{"compound": "NbRu2Zn", "space_group": "Fm-3m", "system": "in the WRu2Zn lattice", "method": "r²SCAN", "density of states within about 0.2 eV of the Fermi level [states/eV per atom]": 0.789, "mean Fermi velocity [10⁵ m/s]": 3.857, "shear modulus (Hill average) [GPa]": 101.0, "Young's modulus (Hill average) [GPa]": 269.8, "elastic constant C11 [GPa]": 369.0, "elastic constant C12 [GPa]": 225.2}
{"compound": "Mn3Al", "space_group": "P4/mmm", "method": "DFT-LDA", "density of states within about 0.2 eV of the Fermi level [states/eV per atom]": 1.113, "mean Fermi velocity [10⁵ m/s]": 2.039}
{"compound": "Ba6MgPbO2", "space_group": "Fm-3m", "system": "biaxially strained by -1% in the (001) plane", "method": "r²SCAN", "density of states within about 0.2 eV of the Fermi level [states/eV per atom]": 0.865, "energy relative to the unstrained cell [meV/atom]": 1.038, "mean in-plane stress, positive in tension [GPa]": -0.547}
{"compound": "Ca2MgNi4Al3", "space_group": "P-4m2", "system": "uniaxial strain ∥ [001]: -0.8%", "method": "GGA-PBEsol", "remark": "doubtful", "density of states within about 0.2 eV of the Fermi level [states/eV per atom]": 0.566}
{"compound": "NiTaF6", "space_group": "Fm-3m", "method": "r2SCAN+rVV10", "density of states within about 0.2 eV of the Fermi level [states/eV per atom]": 1.470, "spin polarisation near the Fermi level [%]": 31.41, "largest spin moment on one atom [μB]": 1.459}
{"compound": "Zr2GeP3", "space_group": "P-4m2", "method": "HSE", "density of states within about 0.2 eV of the Fermi level [states/eV per atom]": 0.252}
{"compound": "Pt6Ag2Zn", "space_group": "Fmmm", "system": "biaxially strained by +3.6% in the (001) plane", "method": "HISS", "density of states within about 0.2 eV of the Fermi level [states/eV per atom]": 0.487, "energy relative to the unstrained cell [meV/atom]": 28.40, "mean in-plane stress, positive in tension [GPa]": 7.219}
{"compound": "Sb2Te3", "space_group": "R-3m", "system": "+1.5% biaxial strain in the (10-10) plane", "method": "r2SCAN+D3(BJ)", "density of states within about 0.2 eV of the Fermi level [states/eV per atom]": 0.260, "energy relative to the unstrained cell [meV/atom]": 1.981, "mean in-plane stress, positive in tension [GPa]": 0.774}